Simulation summary

According to RPBE//rev-vdW-DF2, the reaction Mo(cyclo[C(CHCH3)CHCHCHCHCH])(PhEt)* → Mo(PhEt)* + cyclo[C(CHCH3)CHCHCHCHCH]* on Mo(111) (PhEt: ethylbenzene) (remark: the barrier may be too low, as DFT didn't follow the whole path) has an activation energy (E$_{a}$) relative to the adsorbed reactant state of 0.43 eV.